Simulation summary

| crystal | theory | d_O–H of the adsorbed species [Å] |
|---|---|---|
| CH2OH adsorbed on Al/Ru-terminated RuAl(110) | rev-vdW-DF2 | 0.98 |